Simulation summary

AgAuGaAlTe$_{4}$ (I$\bar{4}$), temperature: 600, bands: hse06, carriers: holes, doping: 19 by r2SCAN's bands fitted to HSE06's (with spin-orbit coupling) -> band gap of the bands used, in HSE06 with spin-orbit coupling 0.91 eV
ordered In$_{0.5}$Ga$_{0.5}$Te$_{0.5}$Se$_{0.5}$ (R3m), temperature: 300, bands: hse06, carriers: electrons, doping: 19 by r2SCAN's bands fitted to HSE06's (with spin-orbit coupling) -> band gap of the bands used, in HSE06 with spin-orbit coupling 1.04 eV
KTlIn$_{2}$TeSe$_{3}$ (C2), temperature: 600, bands: hse06, carriers: electrons, doping: 19 by r2SCAN's bands fitted to HSE06's (with spin-orbit coupling) -> band gap of the bands used, in HSE06 with spin-orbit coupling 2.18 eV
SrCaPbSe$_{3}$ (strontium calcium lead selenide) (I4mm), temperature: 600, bands: hse06, carriers: electrons, doping: 19 by r2SCAN's bands fitted to HSE06's (with spin-orbit coupling) -> band gap of the bands used, in HSE06 with spin-orbit coupling 1.20 eV
kesterite Ag2ZnGeS4 (I-4) by r2SCAN's bands fitted to HSE06's (with spin-orbit coupling) -> band gap of the bands used, in HSE06 with spin-orbit coupling 2.15 eV
Cu$_{3}$PSe$_{3}$S (Cm) by r2SCAN's bands fitted to HSE06's (with spin-orbit coupling) -> band gap of the bands used, in HSE06 with spin-orbit coupling 1.45 eV
6H-SiC (P63mc) by r2SCAN's bands fitted to HSE06's (with spin-orbit coupling) -> band gap of the bands used, in HSE06 with spin-orbit coupling 2.91 eV
LiGe$_{2}$SbTe$_{4}$ (R3m), temperature: 600, bands: hse06, carriers: holes, doping: 19 by r2SCAN's bands fitted to HSE06's (with spin-orbit coupling) -> band gap of the bands used, in HSE06 with spin-orbit coupling 0.61 eV
Te7S2 (C2) by r2SCAN's bands fitted to HSE06's (with spin-orbit coupling) -> band gap of the bands used, in HSE06 with spin-orbit coupling 0.95 eV
Ag2GeTe3 (Cmc21), temperature: 600, bands: hse06, carriers: holes, doping: 19 by r2SCAN's bands fitted to HSE06's (with spin-orbit coupling) -> band gap of the bands used, in HSE06 with spin-orbit coupling 0.44 eV
PbGaSbO$_{6}$ (P4$_{2}$nm), temperature: 300, bands: hse06, carriers: electrons, doping: 19 by r2SCAN's bands fitted to HSE06's (with spin-orbit coupling) -> band gap of the bands used, in HSE06 with spin-orbit coupling 1.84 eV
Na$_{2}$ZnSn$_{4}$Ge (sodium zinc tin germanide) (Cc), temperature: 600, bands: hse06, carriers: holes, doping: 19 by r2SCAN's bands fitted to HSE06's (with spin-orbit coupling) -> band gap of the bands used, in HSE06 with spin-orbit coupling 0.63 eV